Relaxed structures from a DFT study of these cases:
- an O vacancy with added Cl near the interface of Al2O3 on cation-terminated In0.5Ga0.5As(001)
- an O vacancy near the interface of Al2O3 on cation-terminated In0.5Ga0.5As(001)

They can include metastable forms and reference structures, such as a clean host or a free molecule. Learned potentials proposed many of the starting structures, and made any amorphous part.

A periodic cell (Al58As48ClGa28H2In28O97, charge +1), relaxed in HSE06:
262
Lattice="11.849 0 0 0 11.7451 0 0.4268 0.5867 31.418" pbc="T T T"
In 6.533 5.62 0.043
In 0.527 0.056 0.141
Ga 9.084 3.096 0.078
O 7.913 10.59 0.123
Ga 2.691 3.282 0.244
In 11.435 6.608 0.321
In 6.169 0.046 0.443
Ga 2.966 9.155 0.888
Ga 8.996 9.267 0.856
As 4.407 4.734 1.519
As 7.657 1.805 1.664
As 10.268 4.689 1.651
As 7.551 7.47 1.756
As 1.713 1.678 1.853
As 1.568 7.478 1.854
As 10.571 10.772 1.906
As 4.473 10.642 2.018
In 0.081 3.245 3.129
In 5.961 3.288 3.087
Ga 9.055 0.395 3.236
Ga 3.139 6.098 3.198
Ga 8.922 6.088 3.245
In 6.05 8.989 3.303
In 0.126 9.136 3.345
Ga 3.061 0.372 3.411
As 1.715 4.67 4.641
As 7.67 10.583 4.638
As 4.504 1.839 4.729
As 10.347 1.879 4.718
As 7.548 4.668 4.694
As 4.372 7.627 4.731
As 10.331 7.603 4.679
As 1.72 10.59 4.801
In 6.086 0.307 6.144
In 0.14 6.181 6.122
Ga 9.01 9.13 6.136
In 0.086 0.369 6.166
Ga 3.081 3.27 6.164
Ga 8.967 3.29 6.184
In 6.024 6.195 6.171
Ga 3.075 9.133 6.23
As 1.702 1.823 7.632
As 7.63 1.81 7.643
As 4.427 4.743 7.638
As 10.362 4.762 7.621
As 1.683 7.67 7.643
As 7.621 7.702 7.612
As 4.458 10.631 7.636
As 10.352 10.621 7.615
Ga 3.076 0.361 9.089
Ga 9.008 0.358 9.091
In 6.048 3.306 9.099
In 11.955 3.297 9.095
Ga 3.072 6.221 9.082
Ga 9.013 6.261 9.073
In 6.049 9.176 9.1
In 11.951 9.177 9.091
As 4.445 1.844 10.549
As 4.455 7.681 10.539
As 10.372 1.827 10.572
As 1.684 4.801 10.55
As 7.636 4.821 10.551
As 10.362 7.723 10.573
As 1.685 10.656 10.561
As 7.623 10.671 10.56
In 6.067 0.432 12.032
Ga 3.073 3.338 11.965
Ga 9.024 3.364 11.988
In 11.974 6.276 12.049
Ga 3.071 9.152 11.951
Ga 8.987 9.212 12.007
In 11.953 0.372 12.077
In 6.071 6.293 12.063
As 4.443 10.62 13.378
As 1.723 1.921 13.453
As 7.641 1.968 13.476
As 4.433 4.801 13.462
As 10.382 4.805 13.506
As 1.737 7.752 13.514
As 7.64 7.804 13.545
As 10.293 10.661 13.521
Ga 3.084 0.347 14.766
Ga 8.976 0.511 14.946
In 11.896 9.151 14.943
In 5.987 3.362 14.969
In 12.027 3.392 14.985
Ga 3.098 6.242 14.95
Ga 9.037 6.311 14.95
In 6.066 9.366 14.973
As 1.548 10.864 16.238
As 4.525 1.639 16.295
As 10.459 1.866 16.391
As 7.631 4.856 16.414
As 4.503 7.788 16.401
As 1.789 4.824 16.488
As 10.445 7.619 16.539
As 7.46 11.016 16.469
Ga 9.249 9.638 17.323
Ga 2.776 9.167 17.412
Ga 3.003 2.956 17.618
Ga 9.069 3.323 17.758
In 6.36 6.644 17.813
In 12.025 0.539 18.062
In 0.364 6.235 18.233
O 1.527 7.978 18.202
In 6.078 0.93 18.387
O 10.068 10.825 18.412
O 1.584 2.185 18.597
O 8.033 2.058 18.681
H 9.905 4.219 18.745
O 4.35 3.268 18.909
Cl 7.816 8.473 18.878
O 2.648 10.08 19.098
O 4.166 0.728 19.553
O 3.484 5.834 19.603
Al 1.39 8.931 19.654
O 0.738 4.702 19.762
Al 4.785 4.734 19.76
O 6.142 5.925 19.789
Al 1.188 3.041 20.064
O 11.659 9.424 20.097
O 5.321 10.043 20.081
Al 10.439 10.745 20.119
O 11.822 11.916 20.114
Al 3.802 10.855 20.177
Al 8.308 1.688 20.381
O 11.664 6.984 20.419
O 6.588 1.325 20.623
Al 4.316 2.201 20.577
O 11.517 2.598 20.873
Al 6.729 9.781 20.929
O 9.455 0.479 21.034
Al 3.101 6.708 20.996
O 2.308 8.24 20.989
O 2.709 3.065 21.132
O 5.369 3.677 21.081
Al 0.371 5.576 21.224
O 9.472 9.587 21.291
O 8.643 3.203 21.355
Al 6.171 6.656 21.426
Al 10.987 8.356 21.375
O 7.049 8.191 21.569
Al 11.527 0.93 21.719
O 3.014 10.64 21.834
Al 6.933 3.7 21.932
Al 10.349 3.33 21.99
O 2.019 5.665 22.031
O 4.523 6.796 22.025
O 7.215 11.034 22.029
O 4.401 1.103 22.112
O 10.957 4.947 22.303
Al 6.131 0.749 22.365
O 1.328 1.047 22.434
O 6.971 5.419 22.415
O 9.898 7.369 22.483
Al 2.126 9.188 22.512
Al 2.792 4.1 22.586
Al 8.51 8.437 22.629
O 0.325 8.883 22.646
Al 9.078 11.214 22.677
Al 2.92 12.136 22.829
O 10.963 11.316 22.861
O 6.736 2.385 23.046
O 10.959 2.232 23.245
O 4.143 4.649 23.57
Al 10.265 6.051 23.59
O 1.466 3.724 23.71
O 2.928 8.068 23.663
O 8.889 0.876 23.833
Al 3.802 6.503 23.781
O 8.795 9.783 23.759
Al 1.075 2.003 23.906
Al 11.813 10.142 23.852
O 7.659 7.589 24
Al 7.253 5.915 24.127
O 1.774 10.263 24.126
O 8.948 5.11 24.272
O 6.188 12.065 24.28
O 2.825 1.296 24.375
Al 7.404 1.567 24.431
O 11.751 6.35 24.516
O 5.293 6.675 24.726
Al 1.13 5.103 24.829
Al 10.257 1.573 24.914
Al 2.431 8.928 25.132
O 12.053 1.328 25.244
Al 4.979 4.626 25.223
O 6.756 4.616 25.202
O 2.671 5.826 25.22
Al 8.253 8.856 25.189
O 11.069 9.522 25.312
O 6.401 9.473 25.392
O 9.552 7.495 25.602
Al 8.543 4.034 25.718
O 7.935 2.36 25.848
O 10.271 3.292 25.806
Al 11.438 7.743 25.796
Al 6.09 11.162 25.813
Al 3.716 1.428 25.912
Al 5.441 8.08 25.877
O 4.581 3.014 25.955
O 3.774 8.657 26.225
O 1.294 8.245 26.261
O 9.749 12.16 26.281
O 1.041 4.257 26.373
O 4.592 11.753 26.497
O 8.628 9.628 26.756
Al 10.313 10.45 26.751
Al 0.741 0.981 26.861
O 4.515 5.325 26.912
O 2.394 1.434 27.122
Al 11.419 3.6 27.141
Al 2.635 5.032 27.067
O 11.171 6.499 27.117
Al 9.409 6.577 27.102
O 6.58 7.399 27.084
O 12.106 11.121 27.129
O 8.68 4.997 27.233
O 6.958 11.984 27.171
Al 8.455 1.222 27.347
Al 2.639 8.028 27.633
Al 4.853 3.626 27.736
O 11.551 1.993 27.894
O 1.943 6.386 28.009
Al 7.644 8.773 28.08
O 3.114 3.744 28.234
Al 5.585 6.302 28.155
O 10.86 9.371 28.234
Al 5.453 12.054 28.341
O 4.922 2.033 28.416
O 8.547 2.636 28.42
O 6.211 4.601 28.503
Al 12.139 6.135 28.515
O 8.879 7.403 28.502
O 4.179 7.508 28.461
O 6.08 9.65 28.451
Al 7.939 4.201 28.723
O 11.75 4.425 28.727
O 2.009 9.461 28.716
Al 0.409 10.315 28.656
Al 3.097 1.888 28.763
O 9.282 12.053 28.838
O 3.747 11.845 29.123
Al 10.704 1.238 29.291
Al 10.013 8.419 29.489
Al 5.22 8.526 29.458
O 8.474 9.473 29.528
O 11.465 7.136 29.726
O 6.226 7.09 29.754
Al 3.068 10.431 29.782
Al 8.112 11.135 29.788
O 11.823 11.646 29.785
O 6.549 11.987 29.819
O 1.72 2.047 29.916
Al 0.648 3.457 30.05
O 8.312 4.714 30.428
O 10.882 2.596 30.551
O 4.221 9.349 30.611
H 4.149 3.197 30.689
O 1.511 4.582 31.06
O 10.476 8.786 31.197
O 2.203 10.759 31.267

A periodic cell (Al58As48ClGa28H2In28O97, net moment 1 μB), relaxed in HSE06:
262
Lattice="11.849 0 0 0 11.7451 0 0.4268 0.5867 31.418" pbc="T T T"
In 6.516 5.612 0.043
In 0.492 0.076 0.108
Ga 9.072 3.097 0.068
O 7.888 10.598 0.108
Ga 2.669 3.278 0.233
In 11.422 6.603 0.303
In 6.148 0.05 0.438
Ga 8.97 9.268 0.833
Ga 2.934 9.167 0.874
As 4.396 4.713 1.525
As 10.262 4.68 1.646
As 7.651 1.796 1.663
As 1.698 1.663 1.841
As 1.556 7.47 1.843
As 7.543 7.457 1.753
As 10.556 10.757 1.893
As 4.462 10.625 2.016
In 0.067 3.222 3.13
In 5.95 3.264 3.097
Ga 9.043 0.366 3.236
Ga 3.127 6.08 3.197
Ga 8.912 6.067 3.245
In 6.033 8.963 3.305
In 0.103 9.115 3.341
Ga 3.043 0.348 3.407
As 1.71 4.637 4.643
As 7.664 10.544 4.644
As 4.495 1.801 4.735
As 10.345 1.839 4.723
As 7.548 4.635 4.701
As 4.369 7.59 4.74
As 10.326 7.567 4.687
As 1.712 10.554 4.802
In 0.132 6.136 6.135
In 6.074 0.258 6.156
In 11.929 0.324 6.183
Ga 3.073 3.229 6.176
Ga 8.962 3.24 6.195
In 6.018 6.149 6.188
Ga 3.062 9.089 6.24
Ga 8.995 9.08 6.153
As 10.366 4.699 7.633
As 7.619 7.639 7.641
As 10.351 10.559 7.627
As 7.63 1.748 7.654
As 1.703 1.772 7.65
As 4.429 4.686 7.655
As 1.683 7.611 7.656
As 4.457 10.57 7.65
Ga 3.079 0.298 9.111
Ga 9.003 0.284 9.113
In 6.045 3.234 9.123
In 11.952 3.236 9.129
Ga 3.075 6.16 9.11
Ga 9.014 6.177 9.102
In 6.03 9.102 9.136
In 11.936 9.097 9.112
As 10.371 1.748 10.592
As 4.46 1.762 10.579
As 1.697 4.731 10.579
As 7.643 4.727 10.582
As 4.449 7.6 10.588
As 10.371 7.621 10.603
As 1.688 10.572 10.562
As 7.631 10.579 10.581
Ga 3.093 3.268 12.001
Ga 9.018 3.256 12.043
Ga 3.046 9.075 11.999
Ga 8.97 9.084 12.038
In 6.084 0.335 12.07
In 11.961 0.28 12.082
In 6.086 6.198 12.106
In 12.002 6.197 12.108
As 1.746 1.808 13.449
As 4.451 10.523 13.399
As 7.659 1.831 13.547
As 4.458 4.709 13.51
As 10.399 4.705 13.532
As 10.314 10.535 13.501
As 1.724 7.695 13.599
As 7.64 7.694 13.607
Ga 3.122 12.015 14.797
Ga 9.004 0.289 14.974
In 5.994 3.241 15.037
In 12.013 3.225 14.979
Ga 3.183 6.223 15.009
Ga 9.041 6.168 15.018
In 5.972 9.19 15.039
In 11.831 9.083 15.052
As 1.633 10.729 16.268
As 4.551 1.504 16.37
As 10.509 1.621 16.395
As 1.822 4.698 16.395
As 7.665 4.693 16.451
As 7.416 10.845 16.496
As 4.588 7.608 16.602
As 10.364 7.572 16.649
Ga 2.816 9.028 17.536
Ga 3.069 2.932 17.606
Ga 9.126 3.123 17.717
Ga 8.59 9.101 17.74
In 6.932 6.722 17.958
In 0.459 0.541 18.059
In 0.388 6.114 18.054
O 1.475 7.892 18.228
In 6.066 0.593 18.49
O 1.605 2.236 18.622
O 8.11 1.865 18.657
H 10.048 3.969 18.658
O 4.348 3.346 18.892
O 2.611 9.999 19.162
O 8.523 10.202 19.345
Cl 9.022 6.719 19.533
O 4.066 0.771 19.563
O 3.412 5.876 19.63
Al 4.775 4.848 19.705
Al 1.171 8.734 19.735
O 0.688 4.792 19.765
O 6.071 6.073 19.767
O 5.575 10.382 19.812
O 11.359 9.41 19.866
O 11.527 11.87 19.947
Al 1.195 3.133 20.067
Al 3.847 10.845 20.124
Al 10.119 10.711 20.15
Al 8.279 1.739 20.386
Al 4.371 2.275 20.523
O 6.531 1.431 20.589
O 11.975 7.235 20.592
Al 7.115 10.027 20.592
O 11.519 2.611 20.818
O 5.371 3.79 21.035
Al 3.156 6.803 21.012
O 2.389 8.342 21.007
O 9.448 0.58 21.116
O 2.707 3.132 21.117
Al 0.458 5.696 21.239
O 8.638 3.281 21.305
Al 6.245 6.834 21.364
O 7.131 8.397 21.38
Al 10.947 8.464 21.413
Al 11.429 0.93 21.622
O 9.553 9.725 21.583
O 3.143 10.706 21.839
Al 10.361 3.409 21.913
Al 6.927 3.812 21.886
O 4.59 6.925 22.025
O 7.268 11.158 21.975
O 4.424 1.24 22.096
O 2.091 5.74 22.069
O 10.979 5.037 22.229
Al 6.141 0.819 22.336
O 1.282 1.046 22.323
O 6.992 5.536 22.36
O 9.897 7.48 22.538
O 0.364 9.124 22.526
Al 2.186 9.29 22.506
Al 2.83 4.147 22.572
Al 8.472 8.572 22.643
Al 2.937 0.51 22.731
Al 9.051 11.3 22.772
O 6.737 2.49 23.01
O 10.937 11.473 22.979
O 10.96 2.35 23.213
O 4.171 4.72 23.55
Al 10.271 6.098 23.538
O 1.467 3.772 23.664
Al 3.812 6.569 23.739
O 2.91 8.119 23.672
Al 1.004 2.051 23.793
O 8.857 1.012 23.853
O 8.686 9.896 23.855
Al 11.839 10.256 23.851
O 7.592 7.673 23.952
Al 7.271 5.978 24.072
O 1.789 10.319 24.148
O 8.956 5.172 24.242
O 2.789 1.374 24.292
O 6.183 12.148 24.252
Al 7.359 1.689 24.424
O 11.744 6.399 24.489
Al 1.126 5.139 24.794
O 5.252 6.731 24.755
Al 10.26 1.627 24.868
Al 2.409 8.971 25.138
O 12.049 1.388 25.193
Al 4.974 4.718 25.207
O 6.757 4.697 25.162
O 2.668 5.844 25.217
Al 8.184 8.901 25.212
O 11.06 9.558 25.272
O 6.351 9.524 25.424
O 9.498 7.548 25.605
Al 8.521 4.091 25.692
Al 3.683 1.493 25.834
O 10.233 3.325 25.785
Al 11.407 7.786 25.773
Al 6.068 11.232 25.773
O 7.855 2.44 25.883
O 4.565 3.078 25.919
Al 5.401 8.125 25.901
O 3.74 8.707 26.249
O 1.007 4.302 26.343
O 1.267 8.276 26.257
O 9.735 12.209 26.253
O 4.57 11.831 26.444
Al 10.285 10.488 26.718
Al 0.724 1.024 26.808
O 8.603 9.668 26.774
O 4.511 5.368 26.918
Al 2.617 5.07 27.03
O 2.377 1.477 27.071
Al 11.393 3.635 27.11
O 11.143 6.535 27.092
Al 9.381 6.615 27.092
O 6.566 7.441 27.093
O 12.087 11.165 27.093
O 8.666 5.029 27.223
O 6.932 12.023 27.158
Al 8.437 1.263 27.319
Al 2.616 8.059 27.63
Al 4.837 3.663 27.705
O 11.54 2.027 27.86
O 1.927 6.414 27.994
Al 7.636 8.801 28.091
O 3.091 3.775 28.197
Al 5.576 6.326 28.154
O 10.85 9.401 28.209
Al 5.436 12.108 28.318
O 4.903 2.078 28.404
O 8.594 2.659 28.428
O 6.211 4.618 28.486
Al 12.119 6.162 28.48
O 8.866 7.425 28.508
O 4.164 7.538 28.46
O 6.084 9.671 28.489
Al 0.392 10.358 28.619
Al 3.075 1.921 28.715
Al 7.94 4.217 28.709
O 11.73 4.454 28.704
O 1.987 9.499 28.704
O 9.257 12.065 28.808
O 3.731 11.872 29.085
Al 10.665 1.278 29.246
Al 10.014 8.446 29.474
Al 5.205 8.541 29.466
O 8.478 9.496 29.536
O 11.461 7.158 29.706
O 6.197 7.095 29.767
Al 3.055 10.464 29.763
Al 8.087 11.157 29.767
O 11.794 11.685 29.753
O 6.531 12.03 29.806
O 1.71 2.071 29.884
Al 0.633 3.479 30.019
O 8.297 4.718 30.424
O 10.871 2.614 30.531
O 4.195 9.374 30.603
H 4.133 3.214 30.673
O 1.492 4.587 31.054
O 10.467 8.789 31.19
O 2.19 10.79 31.252

A periodic cell (Al58As48ClGa28H2In28O97, net moment 1 μB), relaxed in HSE06:
262
Lattice="11.849 0 0 0 11.7451 0 0.4268 0.5867 31.418" pbc="T T T"
In 6.516 5.619 0.043
In 0.478 0.09 0.091
Ga 9.079 3.111 0.08
O 7.881 10.598 0.105
Ga 2.666 3.29 0.232
In 11.422 6.61 0.298
In 6.148 0.058 0.439
Ga 8.968 9.274 0.832
Ga 2.924 9.178 0.863
As 4.392 4.725 1.52
As 7.647 1.806 1.661
As 10.26 4.695 1.651
As 7.537 7.466 1.749
As 1.686 1.671 1.831
As 1.551 7.481 1.837
As 10.549 10.769 1.886
As 4.451 10.635 2.007
In 0.06 3.227 3.128
In 5.939 3.272 3.09
Ga 9.034 0.373 3.23
Ga 3.12 6.09 3.189
Ga 8.902 6.078 3.243
In 6.019 8.97 3.295
In 0.092 9.125 3.332
Ga 3.029 0.356 3.396
As 1.702 4.647 4.632
As 7.65 10.551 4.631
As 4.479 1.81 4.723
As 10.331 1.847 4.716
As 7.534 4.644 4.693
As 4.356 7.6 4.734
As 10.312 7.581 4.679
As 1.697 10.565 4.793
In 6.057 0.264 6.139
In 0.12 6.145 6.116
Ga 8.977 9.091 6.144
In 11.912 0.33 6.176
Ga 3.057 3.236 6.165
Ga 8.944 3.248 6.185
In 6.002 6.155 6.181
Ga 3.044 9.098 6.23
As 1.685 1.781 7.639
As 7.606 1.755 7.639
As 4.41 4.693 7.645
As 10.354 4.71 7.61
As 1.661 7.622 7.643
As 7.601 7.651 7.629
As 4.439 10.582 7.634
As 10.328 10.57 7.619
Ga 3.058 0.305 9.096
Ga 8.977 0.296 9.101
In 6.017 3.233 9.112
In 11.93 3.246 9.111
Ga 3.05 6.168 9.092
Ga 9.007 6.189 9.077
In 6.003 9.111 9.12
In 11.907 9.101 9.102
As 7.639 4.726 10.539
As 1.664 10.579 10.541
As 4.426 1.77 10.577
As 10.345 1.766 10.575
As 1.67 4.742 10.564
As 4.415 7.609 10.566
As 10.351 7.621 10.598
As 7.603 10.586 10.565
In 11.94 0.295 12.049
Ga 3.055 3.282 11.993
Ga 8.999 3.279 12.031
In 6.085 6.203 12.038
Ga 3 9.071 11.985
Ga 8.94 9.091 12.022
In 6.054 0.337 12.057
In 11.985 6.198 12.11
As 4.402 10.526 13.37
As 1.675 1.847 13.455
As 7.632 1.849 13.519
As 4.468 4.726 13.453
As 10.35 4.744 13.546
As 10.307 10.544 13.459
As 1.675 7.715 13.61
As 7.609 7.676 13.568
Ga 3.039 12.005 14.748
Ga 8.985 0.29 14.906
Ga 3.229 6.267 14.94
In 11.873 3.208 15.007
In 5.972 3.263 15.012
In 5.93 9.152 14.971
Ga 9.044 6.249 15.071
In 11.697 9.036 15.084
As 1.967 4.552 16.242
As 1.561 10.72 16.226
As 4.543 1.447 16.28
As 7.423 10.786 16.38
As 10.428 1.579 16.45
As 7.645 4.668 16.459
As 4.588 7.611 16.608
As 10.378 7.525 16.768
Ga 2.848 9.119 17.506
Ga 3.129 2.813 17.609
Ga 8.647 9.132 17.641
Ga 8.946 2.992 17.764
In 7.035 6.714 18.004
In 0.457 0.518 18.062
O 1.528 7.935 18.223
In 6.072 0.457 18.266
In 1.515 5.9 18.298
O 1.645 2.187 18.65
O 7.9 1.665 18.707
O 4.34 3.405 18.891
H 9.749 3.678 18.908
O 2.655 10.075 19.137
O 8.544 10.194 19.299
O 4.243 0.811 19.547
O 3.308 5.964 19.595
Cl 8.984 6.563 19.642
Al 4.716 4.905 19.705
O 5.971 6.144 19.743
Al 1.168 8.738 19.739
O 5.625 10.398 19.74
O 0.798 4.712 19.863
O 11.355 9.382 19.855
O 11.538 11.843 19.956
Al 1.235 3.029 20.14
Al 10.119 10.694 20.131
Al 3.907 10.888 20.111
Al 8.249 1.746 20.442
Al 4.485 2.303 20.555
Al 7.147 10.044 20.561
O 12.064 7.235 20.652
O 11.52 2.585 20.835
O 6.53 1.87 20.882
O 2.431 8.402 20.987
O 9.457 0.585 21.111
O 5.202 3.944 21.123
Al 3.163 6.859 21.076
O 2.733 3.074 21.156
Al 0.492 5.679 21.282
O 8.662 3.263 21.363
Al 6.272 6.816 21.368
O 7.128 8.418 21.371
Al 10.971 8.459 21.414
Al 11.414 0.916 21.632
O 9.546 9.729 21.567
O 3.172 10.74 21.819
Al 10.365 3.406 21.93
Al 6.85 3.694 21.858
O 7.248 11.276 21.886
O 4.611 6.914 22.031
O 4.434 1.244 22.12
O 2.152 5.738 22.088
O 11.005 5.03 22.241
O 1.274 1.03 22.336
O 7.005 5.481 22.323
Al 6.144 0.918 22.453
O 9.924 7.493 22.54
O 0.38 9.175 22.505
Al 2.204 9.335 22.497
Al 2.9 4.126 22.585
Al 8.479 8.568 22.621
Al 2.941 0.526 22.738
Al 9.03 11.331 22.769
O 10.909 11.485 23.002
O 10.978 2.354 23.229
O 6.658 2.611 23.226
Al 10.298 6.103 23.533
O 4.182 4.728 23.611
O 1.493 3.782 23.656
O 2.909 8.132 23.651
Al 1.009 2.065 23.796
Al 3.8 6.565 23.778
O 8.63 9.911 23.821
O 8.834 1.055 23.858
O 7.606 7.646 23.919
Al 11.847 10.279 23.85
Al 7.34 5.934 24.014
O 1.805 10.342 24.137
O 9.002 5.157 24.232
O 2.801 1.395 24.296
O 6.219 12.144 24.284
Al 7.359 1.72 24.521
O 11.764 6.411 24.481
Al 1.138 5.142 24.794
O 5.23 6.747 24.782
Al 10.275 1.63 24.864
Al 2.415 8.984 25.126
O 12.063 1.386 25.196
Al 5.032 4.734 25.226
O 6.811 4.754 25.203
O 2.653 5.882 25.235
Al 8.175 8.893 25.191
O 11.055 9.567 25.256
O 6.351 9.514 25.421
O 9.501 7.548 25.591
Al 8.549 4.107 25.703
Al 3.699 1.509 25.841
O 10.248 3.324 25.779
Al 11.416 7.797 25.762
Al 6.079 11.218 25.796
O 4.609 3.082 25.931
Al 5.396 8.125 25.916
O 7.864 2.47 25.973
O 1.268 8.299 26.245
O 3.738 8.735 26.245
O 9.734 12.216 26.246
O 1.016 4.305 26.342
O 4.581 11.84 26.45
Al 10.283 10.495 26.713
Al 0.733 1.032 26.815
O 8.602 9.668 26.754
O 4.526 5.372 26.928
Al 2.628 5.086 27.031
O 2.387 1.489 27.072
Al 11.399 3.643 27.109
Al 9.394 6.625 27.087
O 11.156 6.555 27.084
O 6.576 7.45 27.101
O 12.087 11.171 27.086
O 8.718 5.023 27.242
O 6.942 12.031 27.168
Al 8.454 1.266 27.343
Al 2.615 8.078 27.622
Al 4.854 3.668 27.712
O 11.544 2.037 27.86
O 1.931 6.431 27.993
Al 7.639 8.804 28.08
O 3.103 3.787 28.196
Al 5.593 6.327 28.156
O 10.845 9.414 28.207
Al 5.435 12.116 28.323
O 4.911 2.086 28.419
O 4.171 7.552 28.44
O 8.687 2.653 28.485
O 6.248 4.614 28.477
Al 12.124 6.175 28.476
O 8.872 7.431 28.5
O 6.086 9.684 28.481
Al 12.229 10.38 28.622
Al 3.08 1.935 28.719
Al 7.98 4.212 28.719
O 11.737 4.467 28.7
O 1.977 9.513 28.699
O 9.254 12.044 28.799
O 3.73 11.881 29.084
Al 10.626 1.321 29.239
Al 10.013 8.452 29.47
Al 5.204 8.551 29.456
O 8.47 9.491 29.533
O 11.459 7.166 29.702
O 11.773 11.716 29.743
O 6.189 7.099 29.768
Al 3.049 10.474 29.756
Al 8.078 11.15 29.765
O 6.531 12.037 29.807
O 1.716 2.089 29.884
Al 0.636 3.493 30.018
O 8.306 4.73 30.433
O 10.878 2.633 30.543
O 4.189 9.381 30.592
H 4.134 3.228 30.674
O 1.493 4.606 31.051
O 10.466 8.797 31.187
O 2.177 10.8 31.241
